Computed values

1. wurtzite InN (P63mc), Cd on In's site: DFT-r2SCAN (remark: this charge state isn't settled) shortest Cd–N separation, defect charge 0 2.23 angstrom, off-center displacement of Cd (charge state 0) 0.04 angstrom